Computed values

ScW3B4 in Amm2, (1 0 4) surface plane
functional: DFT (PBEsol)
surface energy: 3.47 J/m2

KLiCe2O5 in I4/mcm, (1 0 1) surface plane
functional: DFT (r2SCAN)
surface energy: 0.79 J/m2

Tl11CuPa4F32 in Cm, (1 1 1) surface plane
functional: DFT (r2SCAN)
remark: may be polar
surface energy: 0.17 J/m2

Ca2GaTaO6 in P21/c, (110) surface
functional: DFT (r2SCAN)
surface energy: 1.41 J/m2